Computed values

Q: What does r2SCAN give for orthorhombic Cu3LaGe (No. 63)?
A: The ε_1 at 633 nm is -8.2 and the ε_2 at 633 nm is 13.

Task: estimate the r2SCAN result for hexagonal CuRhY (No. 187).
Answer: ε_1 at 633 nm 1.7 and ε_2 at 633 nm 26

Q: What does r2SCAN give for Ba4AgIn2 (I4/mmm)?
A: The ε_1 at 633 nm is -3.7 and the ε_2 at 633 nm is 8.7.

Task: estimate the r2SCAN result for Th2B2C3 (Pnnm).
Answer: ε_1 at 633 nm 10 and ε_2 at 633 nm 9.6

Task: estimate the r2SCAN result for trigonal SnInPdMg (No. 156).
Answer: ε_1 at 633 nm -11 and ε_2 at 633 nm 32

Q: What does r2SCAN give for Ca3MgAg2 (P4/mmm)?
A: The ε_1 at 633 nm is -7.7 and the ε_2 at 633 nm is 7.3.

Task: estimate the r2SCAN result for tetragonal Cu4Pt5Co (No. 123).
Answer: ε_1 at 633 nm -13 and ε_2 at 633 nm 18

Task: estimate the r2SCAN result for SrRu2Sb2 (I4/mmm).
Answer: ε_1 at 633 nm 3.9 and ε_2 at 633 nm 16

Q: What does r2SCAN+rVV10 give for tetragonal In3Te2Se (No. 139)?
A: The ε_1 at 633 nm is 6.2 and the ε_2 at 633 nm is 2.9.

Task: estimate the r2SCAN result for Ba5Al5P (P-6m2).
Answer: ε_1 at 633 nm 2.3 and ε_2 at 633 nm 18

Task: estimate the r2SCAN result for tetragonal Cu4PdSc5 (No. 123).
Answer: ε_1 at 633 nm -3.5 and ε_2 at 633 nm 6.6

Q: What does r2SCAN give for cubic PtFe3N (No. 221)?
A: The ε_1 at 633 nm is 3.2 and the ε_2 at 633 nm is 19.

Task: estimate the r2SCAN result for trigonal SnGaBa (No. 156).
Answer: ε_1 at 633 nm 2.3 and ε_2 at 633 nm 19

Q: What does r2SCAN give for Sc6CO2N3 (C2/m)?
A: The ε_1 at 633 nm is 5.9 and the ε_2 at 633 nm is 1.5.

Q: What does r2SCAN give for orthorhombic SnSr2Si (No. 38)?
A: The ε_1 at 633 nm is 16 and the ε_2 at 633 nm is 9.8.

Task: estimate the r2SCAN result for orthorhombic Ca2LiSi3 (No. 58).
Answer: ε_1 at 633 nm 11 and ε_2 at 633 nm 13

Q: What does r2SCAN give for cubic In2Sr6N (No. 225)?
A: The ε_1 at 633 nm is -0.87 and the ε_2 at 633 nm is 13.

Task: estimate the r2SCAN result for tetragonal Ga3InPd12 (No. 123).
Answer: ε_1 at 633 nm -4.8 and ε_2 at 633 nm 36

Q: What does r2SCAN give for hexagonal CuYO3 (No. 185)?
A: The ε_1 at 633 nm is 1.9 and the ε_2 at 633 nm is 7.8.

Task: estimate the r2SCAN result for ZrTiPdCu (P4mm).
Answer: ε_1 at 633 nm 4.4 and ε_2 at 633 nm 25

Q: What does r2SCAN+rVV10 give for Fr2Hg3Po2 (C2/m)?
A: The ε_1 at 633 nm is 6.6 and the ε_2 at 633 nm is 8.5.

Task: estimate the r2SCAN result for filled skutterudite SnCo4Sb12.
Answer: ε_1 at 633 nm 18 and ε_2 at 633 nm 36

Q: What does r2SCAN give for tetragonal GaZr4P (No. 124)?
A: The ε_1 at 633 nm is 1.0 and the ε_2 at 633 nm is 20.

Q: What does r2SCAN give for monoclinic ZnZr4Sc (No. 15)?
A: The ε_1 at 633 nm is -5.4 and the ε_2 at 633 nm is 23.